Computed values

InSr₂O₃Cl [P-42₁m] was studied in r2SCAN+rVV10, where its incompressibility equals 83 GPa.

Within DFT (r2SCAN), Hf₃CN [R3m] is found to have an incompressibility of 195 GPa.